Formula  Space group  System  Theory  Remark  Result
orthorhombic ordered Zr0.5Ti0.5Ge  Amm2  +2% biaxial strain in the (001) plane  DFT (LDA)  -  density of states N(E) averaged over approximately EF ± 0.2 eV 0.484 states/eV per atom; energy relative to the unstrained structure 9.081 meV/atom; average in-plane normal stress (+ tensile, − compressive) 4.216 GPa
orthorhombic ScZrCo2In  Cmmm  -  DFT (r2SCAN)  doubtful: it includes the strain energy of another functional's geometry  ΔHf -0.2 eV per atom
trigonal CaCd2PSb  P3m1  -  DFT (PBEsol)  -  bulk modulus B 53 GPa
Pb6HgZnS8  P2/m  -  DFT (PBE)  -  mean atomic volume 27 Å^3/atom